Within r²SCAN, SiC (silicon carbide) (No. 216) (in shear on (111) along [-1-12], other stresses relaxed) is found to have a min. Si-C distance at max. stress (neighbors defined at zero strain) of 1.8 Å and a length of the longest original Si–C bond at the stress maximum of 2.05 Å.
Within r²SCAN, wurtzite AlN with Sc on 8.33% of the cation sites ((0001) film at +3% biaxial strain, one quasi-random Al44Sc4N48 cell, uniform polarization reversal through the layered hexagonal structure) (remark: the same calculation in r2SCAN+rVV10 missed its lab check; real films switch at far lower fields) is found to have an ideal coercive field from the steepest point of the switching energy profile, forward of 21.0 MV/cm and an intrinsic coercive field from the maximum slope of the switching path, backward of 21.0 MV/cm.